Formula & Space group & Case & Method & Remark & Result \\
\hline
dissociative electron capture by gaseous RuBr$_2$(CO)$_4$ to give RuBr(CO)$_4$⁻ and atomic bromine & - & - & ωB97M-V//ωB97X-D3(BJ) & not checked against measurements & thermodynamic energy threshold E$_{thr}$ at 0 K -0.01 eV \\
CoSi$_2$ & Fm$\bar{3}$m & H atoms randomly occupying interstitial sites, defect-to-lattice-site ratio 2.9:100 & PBEsol & - & typical spacing from one hydrogen atom to the closest other hydrogen atom 4.69 angstrom; typical distance d(H–Co) to the closest Co atom 1.47 angstrom; typical distance d(H–Si) to the closest Si atom 1.97 angstrom; typical spacing from one cobalt atom to the closest other cobalt atom 3.73 angstrom; typical distance d(Co–Si) to the closest Si atom 2.29 angstrom; typical spacing from one silicon atom to the closest other silicon atom 2.63 angstrom \\
Rh + Ta system (two neutral atoms in free space) & - & lowest state identified, spin-unrestricted SCF & scalar-relativistic PBE0 & unlike r2SCAN's & net unpaired electron count at an internuclear distance of 0.35 Å 0.00; net unpaired electron count at an internuclear distance of 0.6 Å 2; net unpaired electron count at an internuclear distance of 1.2 Å 2 \\
Ti + Cs system (two neutral atoms in free space) & - & pair energy minus the sum of the isolated-atom energies, lowest state found & scalar-relativistic ωB97M-V & not checked against measurements & two-body interaction energy at 0.3 Å separation 7715.6 eV; two-body interaction energy at 0.35 Å separation 5219.2 eV; two-body interaction energy at 0.4 Å separation 3680.6 eV; two-body interaction energy at 0.45 Å separation 2683.2 eV; two-body interaction energy at 0.5 Å separation 1972.4 eV; two-body interaction energy at 0.6 Å separation 1087.3 eV \\
H-covered GaN(0001)-(2×2) surface with N adatoms & - & reaction SiH4(g) + H* → SiH3* + H2(g) (exchange with a surface group; the molecule's Si atom gives one of its own H atoms to the leaving group, and takes the surface's) at a surface N adatom, in-plane supercell area 1.05 nm² & HSE06-D3(BJ)//r2SCAN+rVV10 & not checked against measurements & binding energy before reaction (negative if bound) -0.34 eV; reaction energy with both reactants and products at infinite separation -0.56 eV \\
sinoite (N$_2$OSi$_2$) & - & Ni$_\text{i}$ & HSE06 & - & distance between Ni and its nearest neighbor N in the +2 charge state 2.13 angstrom; distance between Ni and its nearest neighbor N in the +1 charge state 2.12 angstrom; distance between Ni and its nearest neighbor N in the 0 charge state 1.92 angstrom; distance between Ni and its nearest neighbor N in the -1 charge state 1.97 angstrom; distance between Ni and its nearest neighbor N in the -2 charge state 1.99 angstrom \\
gas-phase dissociative electron attachment e⁻ + Ta(NtBu)F → TaF⁻ + NtBu & - & - & B2GP-PLYP-D3(BJ)//ωB97X-D3(BJ) & not checked against measurements & thermodynamic energy threshold E$_{thr}$ at 0 K 5.69 eV \\
dissociation of adsorbed AlH(Me-amd) into adsorbed AlH and adsorbed Me-amd on Al/Ir-terminated IrAl(110) & - & Me-amd: N,N'-dimethylacetamidinate & r2SCAN+rVV10//rev-vdW-DF2 & the same calculation in rev-vdW-DF2 missed its lab check; a bond is so stretched that an adsorbate may be little more than its pieces & E$_{TS}$ − E$_{IS}$, with the adsorbed reactant as initial state 1.31 eV \\
Mg:HfO$_2$ in the non-polar Pbcn phase, with Mg on 6.25% of cation sites and compensating V_O on 3.12% of O sites & - & cell and ions relaxed to zero stress, single Hf$_{30}$Mg$_2$O$_{62}$ SQS cell & r²SCAN & not checked against measurements & shortest lattice parameter of the pseudocubic cell 4.926 angstrom; intermediate pseudo-cubic cell parameter 5.211 angstrom; longest cell edge in the pseudocubic setting 5.687 angstrom \\
T-phase (P42/nmc) ZrO$_2$ (110) film with 6 layers of metal ions and vacuum on both sides & - & hkl in the 3.6 × 3.6 × 5.2 Å cell setting, 1 H$_2$O/26 Å² adsorbed on each face & LDA on r2SCAN+rVV10 geometries & not checked against measurements; it may have no barrier to the lower form; only metastable & E$_{rel}$ w.r.t. monoclinic P21/c bulk and H$_2$O(g) at 0 K 251.5 meV per cation \\
α-quartz O$_2$Si & - & V$_\text{O}$-Mg$_\text{Si}$, charge +1, spin 1/2, about C1 symmetry, nucleus: O with 2 Si at 1.59 to 1.61 Å, 2.56 Å from the atom with the most spin & r2SCAN on HSE06 geometries & HSE06, which gave the structure, may spread the hole too far; in a test radical the isotropic part was over 25% off the all-electron value & ¹⁷O hyperfine coupling (A$_{xx}$ + A$_{yy}$ + A$_{zz}$)/3 -6.75 MHz; anisotropic part b of the ¹⁷O hyperfine interaction (A∥ = a$_{iso}$ + 2b) -7.35 MHz \\
β-Si3N4(0001) with 6.0 OH and 6.0 NH per nm² & - & reaction O-H* + SiMe3(NMe2) → O-SiMe3* + HNMe2 (SiMe3(NMe2) = (dimethylamino)trimethylsilane), 1.50 nm² cell & ωB97M-V//r2SCAN+rVV10 with a CCSD(T) cluster correction & not checked against measurements; the slab has a lower form & energy of the adsorbed products relative to the separated reactants -1.60 eV; reaction energy to the fully separated products, referenced to the separated reactants -1.05 eV; by-product desorption energy 0.54 eV \\
ionizing collision of an electron with a free GaOI molecule producing GaO + I⁺ + 2e & - & - & PBE0-D3(BJ)//ωB97X-D3(BJ) & not checked against measurements & thermodynamic energy threshold E$_{thr}$ at 0 K 12.89 eV \\
perovskite SrTiO$_3$:Ba (3 Ba_Sr per 4 f.u.) & - & lowest arrangement found, (001) film clamped to the lattice of SrVO3, space group P4mm, pseudocubic axes a ≤ b, single domain at 0 K and fixed strain & r2SCAN+rVV10 with PBEsol's Born charges and ε∞ & this method missed its lab check; functionals give different forms of the perovskite cell; for one orientation of the dopants; the cell is polar, so this may be a frozen ferroelectric's response; omits the quantum motion that keeps real SrTiO3 non-polar & mean static relative permittivity 39.3; static dielectric constant perpendicular to the film 18.4; static relative permittivity along the a axis 49.8; zero-frequency dielectric constant for E ∥ b 49.8; c-axis static dielectric constant 18.4 \\
Si–Br bond cleavage in SiH$_3$-Br by HF$_2$⁻ in aqueous solution & - & 3 additional explicit H₂O, etchant at 1 mol L⁻¹, associative reaction path & r2SCAN-D4/SMD//B3LYP-D4 & this method missed its lab check & G$_{rel}$ of the reactant complex (RC) at 25 °C, with the infinitely separated reactants set to zero 27.7 kJ/mol; Gibbs energy of the addition intermediate at 25 °C measured from the isolated reactants -25.2 kJ/mol; ΔG of the product complex vs. separated reactants (25 °C) -46.2 kJ/mol \\
SnP & I4mm & - & LAK & not checked against measurements & G/A (ballistic) across (001) 0.202 ×10¹⁵ S/m²; G/A (ballistic) across (100) 0.769 ×10¹⁵ S/m²; G/A (ballistic) across (110) 0.670 ×10¹⁵ S/m²; G/A (ballistic) across (101) 0.654 ×10¹⁵ S/m²; G/A (ballistic) across (111) 0.624 ×10¹⁵ S/m²; average Sharvin conductance per unit area over all plane orientations 0.587 ×10¹⁵ S/m² \\
NbNiAs & Pnma & r2SCAN structure, axes b < a < c & HSE06 & - & ⟨v$_F$⟩ 5.57 ×10⁵ m/s \\
monoclinic polymorph of Hf$_{0.5}$Zr$_{0.5}$O$_2$ (space group P21/c) & - & in-plane cell vectors of the polar phase's (101) plane scaled by +2% biaxial strain, own orientation of lowest energy, one special quasi-random Hf$_{16}$Zr$_{16}$O$_{64}$ cell & PBEsol & not checked against measurements & shortest lattice parameter of the pseudocubic cell 5.003 angstrom; intermediate pseudo-cubic cell parameter 5.103 angstrom; longest cell edge in the pseudocubic setting 5.135 angstrom \\
gas-phase dissociative ionization e⁻ + MeCN → CN⁺ + CH3 + 2 e⁻ & - & parent molecule: acetonitrile & B2GP-PLYP-D3(BJ)//ωB97X-D3(BJ) & this method's mean absolute error is over its lab check's limit & thermodynamic energy threshold E$_{thr}$ at 0 K 19.39 eV \\
W at the Mo(110)/TiN(111) coincidence interface with N-terminated TiN & - & solute coverage 1 atom per 0.98 nm², 14:13 coincidence cell, 0.8° rotation, TiN strained 0.2% and -2.7% & r²SCAN & this method missed its lab check; an idealized interface, with no sites tried inside the TiN; the fracture surfaces are metastable & Rice-Wang embrittlement energy per solute atom, signed negative for embrittlers and positive for cohesion enhancers, solute ending up on the TiN fracture surface -0.63 eV; ΔW$_{sep}$/A, solute on the TiN fracture surface -0.10 J/m² \\
amorphous 2:1:1 indium-gallium-zinc oxide & - & O atom (neighbours Ga at 1.84 Å (which has 4 O), Zn at 1.92 Å (4 O), In at 2.17 Å (6 O), In at 2.59 Å (5 O); 2.63 Å from the defect) at an O vacancy (charge 0; the missing O was bonded to 2 In and 1 Ga; nearest metals In at 1.6 Å, In at 1.8 Å, In at 2.7 Å, Ga at 2.8 Å and Ga at 3.4 Å) & LAK ΔSCF on r2SCAN geometries & not checked against measurements; a learned potential made the glass & ΔE$_B$(O 1s) with respect to the pristine-film O average 0.44 eV \\
gaseous IrCl3Br & - & name: bromotrichloroiridium & CCSD(T)//ωB97X-D3(BJ) & not checked against measurements & anion VDE 4.69 eV \\
(102)-oriented Al$_3$V surface & I4/mmm & axes: 3.8 × 3.8 × 8.3 Å & rev-vdW-DF2 & not checked against measurements & surface energy per unit area 2.15 J/m² \\
an SnS-type monolayer of SnTe & - & at -2% strain along the zigzag axis with the other axis held, uniform polarization reversal at fixed lattice, s is the path length over all atoms & r2SCAN+rVV10 & not checked against measurements & ΔE at s = 0.03 Å relative to the starting configuration 0.9 meV per 4-atom cell; ΔE at s = 0.08 Å relative to the starting configuration 4.0 meV per 4-atom cell; ΔE at s = 0.11 Å relative to the starting configuration 7.0 meV per 4-atom cell; ΔE at s = 0.15 Å relative to the starting configuration 9.6 meV per 4-atom cell; ΔE at s = 0.2 Å relative to the starting configuration 10.9 meV per 4-atom cell \\